According to DFT-r2SCAN, the (001) surface of La5Cu4As4O4Cl2 [I4/mmm] (ending in Cl over La) has a work function φ of 5.00 eV.

At the DFT-r2SCAN level, a (110)-oriented C15 HfCo2 surface (terminated by a half-occupied layer of Co over HfCo) shows a work function φ of 4.11 eV.

At the DFT-r2SCAN level, a (100)-oriented orthorhombic W3CoB3 surface [Cmcm] (terminated by W3CoB3 over W3CoB3) shows a work function φ of 4.64 eV.

According to DFT-r2SCAN, a (110)-oriented cubic Cr2GeS4 surface [Fd-3m] (terminated by CrGeS2 over S) has a work function φ of 4.61 eV.

At the r²SCAN+rVV10 level, a (110)-oriented orthorhombic BiIn2S4 surface [Imma] (terminated by In over S) shows a work function φ of 3.99 eV.

According to DFT-r2SCAN, a (20-23)-oriented hexagonal ErZnTl surface [P63/mmc] (terminated by Tl over Er) has a work function φ of 3.94 eV.

At the DFT-r2SCAN level, a (100)-oriented tetragonal NbSiSb surface [P4/nmm] (terminated by a half-occupied layer of NbSiSb over NbSiSb) shows a work function φ of 4.47 eV.

According to DFT-r2SCAN, a (10-11)-oriented rhombohedral Y2CoRu3 surface [R-3m] (terminated by Y over CoRu2) has a work function φ of 2.25 eV.

At the DFT-r2SCAN level, a (103)-oriented tetragonal SrRu2As2 surface [I4/mmm] (terminated by Ru over As) shows a work function φ of 3.87 eV.

At the DFT-r2SCAN level, the (100) surface of NbRhSi [Pnma] (ending in half a plane of Nb over Rh) shows a work function φ of 3.96 eV.

According to DFT-r2SCAN, a (10-10)-oriented hexagonal PrPdSn surface [P-62m] (terminated by a half-occupied layer of PrPdSn over Sn) has a work function φ of 3.78 eV.

According to DFT-r2SCAN, the (10-10) surface of YNiSn [P-62m] (ending in YNiSn over Sn) has a work function φ of 3.87 eV.

According to DFT-r2SCAN, a (001)-oriented θ-Cr7Al45 surface (terminated by Al over 2 Al and 2 Al) has a work function φ of 4.17 eV.

According to DFT-r2SCAN, a (111)-oriented Heusler TmAu2In surface [Fm-3m] (terminated by a half-occupied layer of In over Au) has a work function φ of 4.38 eV.

According to DFT-r2SCAN, a (010)-oriented monoclinic Bi2Cu3O8 surface [P21/c] (terminated by Cu2O4 over Bi) has a work function φ of 6.95 eV.

At the DFT-r2SCAN level, a (0001)-oriented rhombohedral Sc2SeS surface [R3m] (terminated by Sc over S) shows a work function φ of 4.03 eV.

According to DFT-r2SCAN, the (001) surface of La4Ni3O10 [I4/mmm] (ending in NiO2 over La) has a work function φ of 6.17 eV.

According to DFT-r2SCAN, a (101)-oriented tetragonal SFMO surface [I4/m] (terminated by a half-occupied layer of Fe over O) has a work function φ of 3.33 eV.

According to DFT-r2SCAN, a (001)-oriented tetragonal Y2Cu3Ga4Al surface [P-4m2] (terminated by Cu over 2 Ga) has a work function φ of 4.27 eV.

At the DFT-r2SCAN level, a (0001)-oriented rhombohedral Pd6Te surface [R-3m] (terminated by a half-occupied layer of Te over Pd) shows a work function φ of 4.70 eV.

According to DFT-r2SCAN, a (10-1)-oriented monoclinic Ca2NiZn surface [P21/m] (terminated by 2 Ca over Zn) has a work function φ of 2.41 eV.

According to DFT-r2SCAN, a (0001)-oriented TiP-type hafnium phosphide surface (terminated by a half-occupied layer of P over Hf) has a work function φ of 5.28 eV.

According to DFT-r2SCAN, the (100) surface of RhPtIn4 [P4/mmm] (ending in RhIn2 over PtIn2) has a work function φ of 4.40 eV.

At the DFT-r2SCAN level, a (021)-oriented orthorhombic Y3Pt2Si2 surface [Cmcm] (terminated by Y over YSi) shows a work function φ of 2.84 eV.